compound  case  method  remark  result
HfO2(-111) (monoclinic, hydroxylated, terminal OH 2.3/nm², bridging OH 2.3/nm²)  reaction O-[C3H9Si]* + MoO2Cl2 → O-MoO2Cl* + [C3H9Si]Cl at a full inhibitor layer of (dimethylamino)trimethylsilane (bound by SiMe3(NMe2) + H* → SiC3H9* + C2H7N; 3.1 per nm²), 1.31 nm² periodic slab, gas held at 10 Pa  transition-state theory on ωB97M-V//r2SCAN+rVV10  not checked against measurements; an unconfirmed saddle; with estimated vibrations  log10 of the net rate per site in s⁻¹ at 250 °C, for this reaction in the absence of competing ones -6.9; log10 of the net rate per site in s⁻¹ at 400 °C, for this reaction in the absence of competing ones -5.7; log10 of the net rate per site in s⁻¹ at 550 °C, for this reaction in the absence of competing ones -5.0
bare Ru(0001)  reaction Ru(tmm)(CO)3 → Ru(tmm)(CO)2* + CO* (Ru(tmm)(CO)3 = tricarbonyl(trimethylenemethane)ruthenium) at a full inhibitor layer of phenol (bound by phenol → C6H5O* + ½ H2; 2.5 per nm²), less one molecule per cell,, 1.57 nm² cell, gas at 10 Pa  transition-state theory on optB88-vdW//r2SCAN+rVV10  not checked against measurements; the product can fall back, so it assumes a further step that takes 1 s; with estimated vibrations  log10 of the net rate per site in s⁻¹ at 150 °C, for this reaction in the absence of competing ones -1.8; log10 of the net rate per site in s⁻¹ at 250 °C, for this reaction in the absence of competing ones -1.5; log10 of the net rate per site in s⁻¹ at 350 °C, for this reaction in the absence of competing ones -1.2
bare TiSi2 (C54) (001)  reaction C2H5O* → C2H4 + OH* at a full inhibitor layer of ethanol (bound by EtOH → C2H5O* + H*; 5.1 per nm²), slab cell with a surface area of 1.57 nm²  rev-vdW-DF2//r2SCAN+rVV10  r2SCAN+rVV10 missed its lab check on layers' densities and losses; a lower path may exist; the slab has a lower form  activation energy Ea 1.65 eV
β-Si3N4(0001) with 6.0 OH and 6.0 NH per nm², carrying the product of O-H* + Mo(MeCp)(CO)2(NO) → O-Mo(CO)2(NO)* + MeCpH  reaction Mo(CO)2(NO)* + H2 → Mo(CO)(NO)(H2)* + CO, 1.50 nm² periodic slab, gas held at 10 Pa  transition-state theory on rev-vdW-DF2//r2SCAN+rVV10  not checked against measurements; a higher saddle may lie on the way; the precursor's own reaction is doubtful; the saddle may be that of another motion; the slab has a lower form  log10 of the net rate per site in s⁻¹ at 150 °C, for this reaction in the absence of competing ones -10.8; log10 of the net rate per site in s⁻¹ at 250 °C, for this reaction in the absence of competing ones -8.0; log10 of the net rate per site in s⁻¹ at 350 °C, for this reaction in the absence of competing ones -6.1; log10 of the net rate per site in s⁻¹ at 450 °C, for this reaction in the absence of competing ones -4.7
bare WC(0001) with W termination  reaction [C6H5N]H* + HfCl4 → [C6H5N]HfCl3* + HCl at a full inhibitor layer of aniline (bound by aniline → C6H6N* + ½ H2; 3.4 per nm²), slab cell with a surface area of 0.88 nm²  r2SCAN+rVV10  not checked against measurements; from a constrained structure, not a true saddle; the layer has a lower form; the products lie above the transition state  transition-state energy relative to the separated reactants 0.32 eV
clean (100) surface of TiN  reaction Ru(EtCp)(NC4H4) → C11H12NRu* + H* (by C-H scission, on the surface's metal atoms; Ru(EtCp)(NC4H4) = (ethylcyclopentadienyl)(pyrrolyl)ruthenium) at a full inhibitor layer of butanethiol (bound by BuSH → C4H9S* + ½ H2; 5.6 per nm²), slab cell with a surface area of 1.78 nm²  rev-vdW-DF2//r2SCAN+rVV10  not checked against measurements; a structure isn't fully relaxed; from a constrained structure, not a true saddle; the inhibitors move aside, over an unknown barrier; the reference layer relaxed to a lower form  transition-state energy relative to the separated reactants 6.08 eV; shift of the transition-state energy by the inhibitor, inhibited less uninhibited surface, each at its best site 6.36 eV
α-cristobalite SiO2(101) at a coverage of 4.9 Cl nm⁻²  reaction RuO4 → RuO4 (which only trades O with the surface, and is left with no bond to it), 1.63 nm² periodic slab, gas held at 10 Pa  transition-state theory on optB88-vdW//r2SCAN+rVV10  r2SCAN+rVV10 missed its lab check on sticking probabilities; with estimated vibrations  lg(k/s⁻¹) for the reaction starting from the adsorbed state, 250 °C -14.9
bare Co(0001)  reaction [C4H7O]* + MoCl5 → Cl* + [C4H7O]MoCl4* at a full inhibitor layer of butanal (bound by butanal → C4H7O* + ½ H2; 6.1 per nm²), less one molecule per cell,, 1.47 nm² cell, gas at 10 Pa  transition-state theory on r2SCAN+rVV10  not checked against measurements; from a constrained structure, not a true saddle; the adsorbed precursor is ionized, so this holds only at about one per cell; the reference layer relaxed to a lower form; the top may be a constrained point on the way into the layer; with estimated vibrations  log10 of the frequency factor for reaction of the adsorbed molecule in s⁻¹ at 400 °C 12.2; lg(k/s⁻¹) for the reaction starting from the adsorbed state, 400 °C 8.8
amorphous Al2O3 surface with an OH density of 7.2 nm⁻²  reaction O-H* + InMe3 → O-InMe2* + CH4 (InMe3 = trimethylindium) at a full inhibitor layer of (dimethylamino)trimethylsilane (bound by SiMe3(NMe2) + H* → SiC3H9* + C2H7N; 2.7 per nm²), slab cell with a surface area of 1.11 nm²  ωB97M-V//r2SCAN+rVV10  not checked against measurements; from a constrained structure, not a true saddle; one patch of a glass that a learned potential made; the slab has a lower form  transition-state energy relative to the separated reactants 0.22 eV; activation barrier from the adsorbed state 0.93 eV; shift of the transition-state energy by the inhibitor, inhibited less uninhibited surface, each at its best site 0.99 eV
clean (111) facet of Cu  reaction C4H9S* + H2O → Et2S + OH* at a full inhibitor layer of diethyl sulfide (bound by Et2S → C4H9S* + ½ H2; 2.7 per nm²), slab cell with a surface area of 1.48 nm²  r2SCAN+rVV10  this method missed its lab check on layers' densities and losses  activation barrier from the adsorbed state 0.60 eV; transition-state energy relative to the separated reactants 0.17 eV; reaction energy with the products still adsorbed, referenced to the separated reactants -0.97 eV; overall energy change of reaction from isolated reactants to isolated products 0.04 eV; E_des of the gaseous product 1.01 eV
hydroxylated monoclinic ZrO2(-111), with 4.5 bridging OH per nm², carrying the product of O-H* + RuCpEt(CO)2 → O-RuEt(CO)2* + CpH  reaction RuEt(CO)2* + H2 → RuH(CO)2* + C2H6, 1.33 nm² periodic slab, gas held at 10 Pa  transition-state theory on rev-vdW-DF2//r2SCAN+rVV10  not checked against measurements; a higher saddle may lie on the way; the reference surface relaxed to a lower form  log10 of the net rate per site in s⁻¹ at 150 °C, for this reaction in the absence of competing ones -6.0; log10 of the net rate per site in s⁻¹ at 250 °C, for this reaction in the absence of competing ones -4.5; log10 of the net rate per site in s⁻¹ at 350 °C, for this reaction in the absence of competing ones -3.4; log10 of the net rate per site in s⁻¹ at 450 °C, for this reaction in the absence of competing ones -2.7
dimerized Si(100)-(2×1) slab bearing one NH2 per dimer along one side of the row and one H per dimer along the other  tricarbonyl(trimethylenemethane)ruthenium adsorbed, 1.18 nm² periodic slab, gas held at 10 Pa  transition-state theory on ωB97M-V//r2SCAN+rVV10  not checked against measurements  log₁₀ of the equilibrium fractional surface coverage of the undissociated molecule at 250 °C, reactions excluded -8.7
Ge(100)-2×1:H, with a single H on every dimer atom  reaction Ge-H* + MoO2Cl2 → Ge-(MoO2Cl2·H)*, 1.28 nm² periodic slab, gas held at 10 Pa  transition-state theory on rev-vdW-DF2//r2SCAN+rVV10  this method missed its lab check on sticking probabilities; the product can fall back, so it assumes a further step that takes 1 s; with estimated vibrations  log10 of the net rate per site in s⁻¹ at 150 °C, for this reaction in the absence of competing ones -12.2; log10 of the net rate per site in s⁻¹ at 250 °C, for this reaction in the absence of competing ones -12.4; log10 of the net rate per site in s⁻¹ at 350 °C, for this reaction in the absence of competing ones -12.6; log10 of the net rate per site in s⁻¹ at 450 °C, for this reaction in the absence of competing ones -12.7
amorphous WO3 with 4.1 OH per nm² (a model of tungsten's native oxide), carrying the product of O-H* + Ru(tmm)(CO)3 → O-Ru(CO)3(tmm·H)*  reaction Ru(CO)3(tmm·H)* + H2 → RuH(CO)3* + tmm·H2, slab cell with a surface area of 1.46 nm²  r2SCAN+rVV10  not checked against measurements; one patch of a glass that a learned potential made  reaction energy with the products still adsorbed, referenced to the separated reactants -0.68 eV; overall energy change of reaction from isolated reactants to isolated products -0.14 eV; E_des of the gaseous product 0.54 eV
hydroxylated rutile SnO2(110), with 4.7 terminal OH and 4.7 bridging OH per nm²  MoF6 adsorbed, slab cell with a surface area of 1.29 nm²  optB88-vdW//r2SCAN+rVV10  not checked against measurements; includes a surface proton's move; sensitive to the slab's thickness  adsorption energy for molecular (undissociated) adsorption, negative if favourable -1.02 eV
uncovered t-W2N(001), β-Mo2N prototype  reaction Ru(tmm)(CO)3 → Ru(tmm)(CO)2* + CO* (Ru(tmm)(CO)3 = tricarbonyl(trimethylenemethane)ruthenium), 1.46 nm² periodic slab, gas held at 10 Pa  transition-state theory on optB88-vdW//r2SCAN+rVV10  r2SCAN+rVV10 missed its lab check on sticking probabilities; an unconfirmed saddle; its electronic state is in doubt; the adsorbed molecule has a nearly broken bond; the saddle may be that of another motion; the slab has a lower form; with estimated vibrations  lg(k/s⁻¹) for the reaction starting from the adsorbed state, 250 °C 6.1